Simulation summary

PBEsol on HSE06 geometries run on m-hafnia, vacancy-S pair (V_{O}–S_{O}), charge -1, spin 1/2, on the O site with 3 Hf at a mean 2.08 Å and the O site with 3 Hf at a mean 2.08 Å, about C1 symmetry, nucleus: Hf with 7 O at 2.05 to 2.24 Å, 3.49 Å from the atom with the most spin (remark: hardly checked against measurements for such a metal; this charge is never the stable one; the orbital term is left out, and may be large; the isotropic part lacks core polarization) finished: ¹⁷⁷Hf Fermi contact hyperfine interaction = 11.2 MHz, ¹⁷⁷Hf anisotropic hyperfine parameter b (A∥ = a + 2b) = -0.40 MHz